Simulation summary

r²SCAN run on CuSnSbS4 (Imma) finished: interband ε2 (3 eV) = 13, interband ε2 (5 eV) = 11
r2SCAN+U+rVV10 run on TlPbVBr₆ (P312, trigonal) finished: volume = 34.3 Å³/atom
r2SCAN shifted to the HSE06 gap + spin-orbit coupling run on Rb₅PaSe₅ (C2/m, monoclinic) finished: refractive index at long wavelengths = 2.05, electronic permittivity = 4.19, refractive index at 589 nm = 2.26, birefringence at long wavelengths = 0.043, birefringence at 589 nm = 0.211, onset of direct absorption at 1 per μm = 2.37 eV
r²SCAN run on ZrNiCuAl (F-43m, cubic) finished: wavelength (dip in reflectance) = 530 nm, reflectance (dip in reflectance) = 39 %